Calculated properties

gaseous Mn(NH2)(CO)3 (name: amidotricarbonylmanganese) was studied in binary-encounter-Bethe (BEB) theory on Hartree-Fock orbitals with an ωB97M-V threshold (remark: not checked against measurements), where its total electron-impact ionization cross section at 70 eV equals 12.8 Å², its total electron-impact ionization cross section at 100 eV equals 13.3 Å², its total electron-impact ionization cross section at 200 eV equals 11.6 Å², its total electron-impact ionization cross section at 500 eV equals 7.44 Å² and its total electron-impact ionization cross section at 1000 eV equals 4.68 Å².
the reaction Ir(C2H4)2(acac)* → Ir(C2H4)(acac)* + C2H4* on Ir(111) precovered with 6.2 CH3 per nm² (1.61 nm² cell, acac: acetylacetonate) was studied in harmonic transition-state theory on rev-vdW-DF2 (remark: this method missed its lab check on clean surfaces' barriers; a lower path may have been missed; no saddle was found on the path; may be too fast, as any rise to the separated fragments isn't counted), where its log10 of the forward rate constant in s⁻¹ (200 °C) equals -3.5, its log10 of the forward rate constant in s⁻¹ (300 °C) equals -0.5, its log10 of the forward rate constant in s⁻¹ (400 °C) equals 1.5 and its log10 of the reaction probability per collision from the gas (300 °C, if the layer doesn't block it) equals -13.0.
Technetium on the gallium site in beta-gallia (charge +1, spin 3/2, on the Ga site with 6 O at a mean 2.00 Å, about Cs symmetry, nucleus: Tc with 6 O at 1.97 to 2.05 Å, part of the defect and with the most spin) was studied in r²SCAN on HSE06 geometries, where its net spin on the atom (in its Voronoi cell) equals 2.366 electrons.
missing N atom near the interface of an Al2SiO5 film on GaN(0001) (depth 1.5 Å in the GaN, Ga-polar (0001) face against Al2SiO5, interface 1) was studied in DFT (r2SCAN) (remark: one site in one model; the defect moves or rebonds away from this site; includes a wider rearrangement of the stack; the same calculation in HSE06 missed its lab check), where its transition level above valence band of GaN (+3/+1) equals 1.80 eV.
Within r²SCAN+rVV10, the etch step *AlCl + HCl(g) → *AlCl-Cl + H (on 1 O) (HCl splitting its H-Cl bond) on chlorinated α-Al2O3(0001), with 5.1 terminal Cl and 5.1 bridging OH per nm² (1.37 nm² cell) is found to have a change in the cell's outward dipole (with the products adsorbed, from the surface before the step) of -0.08 e Å.
Within r²SCAN with HSE06 band edges, cerium on the gallium site in monoclinic GaAl7N8 (space group Cm, No. 8) (chemically ordered alloy) (remark: less sure for a partly filled d or f shell; the host's gap may be too narrow; not checked against measurements) is found to have a transition level above valence band (+1/0) of 2.92 eV and a transition level below conduction band (+1/0) of 2.31 eV.
Hf_Ga near the a-HfO2/a-InGaZnO4 interface (1.1 Å into the amorphous InGaZnO4 from interface 1, at a site bonded to 5 O, Fermi level at the VBM of amorphous InGaZnO4, against hcp Hf and α-Ga) was studied in DFT (r2SCAN) (remark: one site in one model; not checked against measurements), where its formation energy (charge +1) equals -6.47 eV.
HfO2:(Al,Nb) in the polar Pca2₁ phase, on 6.25% and 6.25% of cation sites respectively (ε = -2% (biaxial), (001) film, Hf28Al2Nb2O64 SQS supercell, uniform P reversal, spacer and polar layers trading places) was studied in DFT (PBEsol) (remark: not checked against measurements), where its switching barrier equals 79.6 meV per formula unit, its energy of the reversed state relative to the start, with the dopants left in place equals 9.2 meV per formula unit and its spontaneous polarization (half the charge switched along c) equals 57.6 μC/cm².
gaseous Hg2I4 in the saturated vapor over solid HgI2 (layered, space group P42/nmc, Z = 8 per primitive cell) was studied in PBE0-D4//rev-vdW-DF2 (remark: the same calculation in rev-vdW-DF2 missed its lab check on differences between like compounds; melting and decomposition are ignored), where its mole fraction (at the temperature where the vapor pressure is 1 Torr) equals 3.3e-05.
F on O's site in amorphous In-Ga-Zn oxide (In:Ga:Zn = 3:1:2) (at an O site originally bonded to Zn at 1.96 Å, Zn at 2.05 Å, In at 2.11 Å, In at 2.31 Å) was studied in DD-PBE0 (remark: a learned potential made the glass; not checked against measurements; one site in one model), where its Fermi level, counted upwards from the conduction band minimum, at which the ion takes two electrons and parts into a neutral O vacancy and a distant ion (charge +1) equals 0.64 eV.
the S adatom on Mo(100) (S at 1.3 at./nm², strongest binding site) was studied in rev-vdW-DF2 (remark: this method missed its lab check on pure metals), where its adsorption energy (S taken from gaseous H2S minus H2, negative if exothermic) equals -3.44 eV.
Within optB88-vdW//rev-vdW-DF2, SiH3SiHSiH3(ads) on Si-terminated t-MoSi2(112) (Br precoverage = 6.5 nm⁻²) (supercell area of 1.24 nm²) (remark: the same calculation in rev-vdW-DF2 missed its lab check on clean surfaces; the surface itself rearranges; the layer rearranges into a higher form than its reference, and a lower one may exist; the layer has a lower arrangement that the search missed) is found to have a formation energy (against SiH4(g) and H2(g)) of -0.19 eV and a change in adsorption energy from the clean surface (positive if weaker) of 0.92 eV.
Within DD-PBE0 on HSE06 geometries, fluorine on the nitrogen site paired with fluorine on the nitrogen site in gallium(III) nitride (GaN) (charge +1, spin 1/2, about C1 symmetry, nucleus: Ga with 3 N at 1.97 to 1.99 Å and 1 Ga at 2.51 Å, 3.13 Å from the atom with the most spin) (remark: this charge is never the stable one; the sign means little, as η is near 1) is found to have a quadrupole coupling eQVzz/h of ⁶⁹Ga of 20.2 MHz.
Al-for-Ta substitution at the (11-21) twin interface in WC-type TaN (Ta-site substitution at the loosest site, GB area per solute 0.66 nm²) was studied in DFT (r2SCAN) (remark: not checked against measurements), where its segregation energy from a substitutional site in bulk TaN (negative if bound) equals -1.43 eV.
Mg at the symmetric tilt GB in hcp Ru with boundary plane (11-23) and tilt axis [1-100] (substitutional at Ru site, 3.63 solute atoms/nm²) was studied in PBEsol + Landauer transport (remark: the same calculation in r2SCAN missed its lab check on pure metals' clean boundaries; may not be converged), where its specific resistance added to the clean boundary's equals 0.064 fΩ m², its specific resistance equals 0.711 fΩ m², its mean electron reflection probability equals 55.2 % and its Landauer conductance per area equals 0.7760 ×10¹⁵ S/m².
Within DFT (PBEsol), HfO2:Y (Pca2₁, Y on 12.5% of cation sites, 3.12% of O sites vacant for charge balance), dopants filling adjacent (010) cation planes in turn (unstrained Hf28Y4O62 supercell) is found to have a mean static permittivity (at fixed strain) of 23.1, a static permittivity along the long axis a (at fixed strain) of 20.5, a static permittivity along b (at fixed strain) of 23.8 and a static permittivity along the polar axis c (at fixed strain) of 25.0.
Within DFT (r2SCAN), the metal atom (of those within 4 Å) whose 1s level changes most at an O vacancy (charge +2) in amorphous In-Zn-O with In:Zn = 1:2 (remark: such values missed their lab check, which had only other elements; a learned potential made the glass; some sites aren't minima in HSE06; some sites include a lasting rearrangement of the glass) is found to have a size of the quadrupole coupling C_Q of ¹¹⁵In (mean over 9 sites where that is In) of 246 MHz, a size of the quadrupole coupling C_Q of ¹¹⁵In (lowest of 9 sites where that is In) of 147 MHz, a size of the quadrupole coupling C_Q of ¹¹⁵In (highest of 9 sites where that is In) of 351 MHz and a scatter (1σ) of the size of the quadrupole coupling C_Q of ¹¹⁵In (over 9 sites where that is In) of 68 MHz.
a Si dangling bond (backed by two O and one Si) with added NH2 near the interface of SiO2 on Si(001) (model 2) (depth in a-SiO2 = 0.9 Å, relative to interface 1) was studied in DFT (r2SCAN) (remark: one site in one model; the defect moves or rebonds away from this site; the site was built around H, so may be tight; a lower structure may be missing; its depth differs with its charge; not checked against measurements), where its binding energy (positive if bound) relative to a free NH2 radical (Fermi level at the VBM of Si) equals 2.83 eV, its binding energy (positive if bound) relative to a free NH2 radical (Fermi level at mid-gap of Si) equals 3.21 eV and its binding energy (positive if bound) relative to a free NH2 radical (Fermi level at the CBM of Si) equals 3.59 eV.
the first TS of Si-N bond scission by HF in aqueous solution (SiF3-NHSiH3 cluster model of silicon nitride) (2 further explicit waters, etchant at 1 mol/L, associative path; at this point: Si-F forms and H transfer) was studied in B3LYP-D4/C-PCM, where its Si-N distance (bond to the leaving group) equals 1.677 Å, its magnitude of the imaginary frequency equals 128 cm-1, its Si-F distance (forming bond) equals 2.372 Å and its angle between the forming bond and the bond to the leaving group equals 80 degrees.
Within DFT (r2SCAN), argon in an interstitial position in cubic tungsten (W) (space group Im-3m, No. 229) (most favorable position, Ar 4-fold coordinated by W) is found to have a Bader charge of Ar of -0.61 e and a Bader volume of Ar of 11.5 Å³.
A Ga atom (bonded to 4 O; 3.12 Å from the defect) at an O vacancy holding one H (charge -1; as H on metal; the missing O was bonded to 1 In, 1 Ga and 1 Zn; nearest metals Ga at 1.5 Å, In at 1.8 Å, Zn at 2.3 Å, In at 3.4 Å and Ga at 3.6 Å) in a-InGaZnO (In:Ga:Zn = 1:4:1) was studied in HSE06 on r²SCAN geometries (remark: such values missed their lab check; a learned potential made the glass; metals trap two of the electrons, and in HSE06 such forms are almost never as stable as charge +1), where its quadrupole coupling C_Q of ⁷¹Ga equals -17.8 MHz.
The reaction O-SiH2(NHtBu)* + N2O → O-SiH(NHtBu)(OH)* + N2 (oxidant's insertion; following O-H* + SiH2(NHtBu)2 → O-SiH2(NHtBu)* + tBuNH2; the grafted Si is bonded to one O of the surface) on OH-terminated α-cristobalite SiO2(101) with 4.9 OH nm⁻² as single silanols (cell area 1.63 nm²) was studied in transition-state theory on HSE06-D3(BJ)//r²SCAN+rVV10 with a CCSD(T) cluster correction (remark: not checked against measurements; a lower path may exist), where its log10 of the rate constant of crossing the barrier in s⁻¹ (from the adsorbed state, 300 °C) equals -5.1 and its log10 of the rate constant of crossing the barrier in s⁻¹ (from the adsorbed state, 400 °C) equals -2.4.
the aqueous cleavage of the Si-P bond of SiH2(OH)-PH2 (a cluster model of phosphorus-doped silicon) by F⁻ with NH4⁺ (1 M pre-complexed etchant, +3 explicit H2O, associative route, alternative to the lowest route found) was studied in r²SCAN-D4/SMD//B3LYP-D4 (remark: this method missed its lab check), where its Gibbs energy barrier at 25 °C (largest rise from the reactants or any minimum reached first) equals 50.5 kJ/mol.
P trapped at a vacancy in hexagonal titanium (Ti) (space group P63/mmc, No. 194) (P at a site neighboring 12 Ti) was studied in RPBE on rescaled r²SCAN geometries (remark: not checked against measurements), where its binding energy of interstitial P to the vacancy (positive if they attract, without zero-point energy) equals 2.65 eV and its binding energy of interstitial P to the vacancy (positive if they attract, with zero-point energy from r2SCAN) equals 2.68 eV.
Within DFT (PBEsol), a single O atom adsorbed on Rh(111) is found to have a distance to the nearest Rh atom (at the easiest hop's saddle) of 1.91 Å, a height above the clean surface's outermost atom (at the easiest hop's saddle) of 1.42 Å, a Bader charge (at the easiest hop's saddle) of -0.71 e and a magnitude of its Hirshfeld spin moment (at the easiest hop's saddle) of 0.00 μB.
Titanium on the hafnium site paired with aluminum on the hafnium site in HZO (HfZrO4) (space group Pc, No. 7) (polar orthorhombic phase, Hf and Zr in alternate (001) planes, charge 0, spin 1/2, about C1 symmetry, nucleus: Ti with 7 O at 1.84 to 2.71 Å, part of the defect, 2.71 Å from the atom with the most spin) was studied in r²SCAN on HSE06 geometries (remark: not checked against measurements; a lower, rearranged state exists), where its quadrupole coupling eQVzz/h of ⁴⁷Ti equals 46.7 MHz.
Within DFT (r2SCAN), a Ga atom (neighbours O at 1.79, 1.88 and 1.90 Å; nearest metal Ga at 2.96 Å; 2.49 Å from the defect) with the most spin in its sphere at an O vacancy holding one H (charge 0; as H on metal; the missing O was bonded to 4 Ga; nearest metals Ga at 1.9 Å, Ga at 2.1 Å, Ga at 2.5 Å, Ga at 2.5 Å and Ga at 2.6 Å) in amorphous In-Ga-O with In:Ga = 1:5 (remark: not checked against measurements; a learned potential made the glass; it may ionize in a larger cell; this method's Ga and In couplings were 30 to 70% too small in two measured radicals; the isotropic part lacks core polarization; this form is never the stable one in HSE06) is found to have an isotropic ⁶⁹Ga hyperfine coupling of 2521 MHz, a principal ⁶⁹Ga hyperfine value (smallest in size) of 2445 MHz, a principal ⁶⁹Ga hyperfine value (middle in size) of 2448 MHz and a principal ⁶⁹Ga hyperfine value (largest in size) of 2670 MHz.
Within DFT (r2SCAN), interstitial H in amorphous In-Ga-Sn-Zn oxide (In:Ga:Sn:Zn = 2:1:1:2) (145-atom sample no. 1, Fermi level at the conduction band minimum, against ½H2) (remark: a learned potential made the glass; the activation energy is too high, to judge by measurements on In-Ga-Zn oxides) is found to have a lowest formation energy plus long-range migration barrier (charge +1) of 0.17 eV.
Within ωB97M-V//ωB97X-D3(BJ), gaseous PMe(NiPr2) (name: (diisopropylamido)(methyl)phosphorus) (remark: not checked against measurements) is found to have an adiabatic ionization energy of 5.84 eV.
gaseous ScH(tBu)2⁻ (doublet, rearranged, anion of: bis(tert-butyl)hydridoscandium) was studied in ωB97X-D3(BJ), where its zero-point energy equals 6.591 eV.
The oxygen vacancy paired with sulfur on the oxygen site in C-type yttrium(III) oxide (most stable configuration on the diffusion path) was studied in DFT (r2SCAN) (remark: a rival form or path lies close; not checked against measurements), where its relaxation volume (charge +2, Fermi level at the valence band top) equals 10.9 Å³ and its relaxation volume (charge +2, Fermi level at the conduction band bottom) equals 19.6 Å³.
Within PBE0-D3(BJ)//ωB97X-D3(BJ), the pre-reactive complex for the oxidative addition reaction RhH(PF3)3 + NH3 → RhH2(NH2)(PF3)3 in the gas phase (multiplicity = 1) (remark: not checked against measurements) is found to have an enthalpy at 298 K relative to the separated reactants of -87.8 kJ/mol.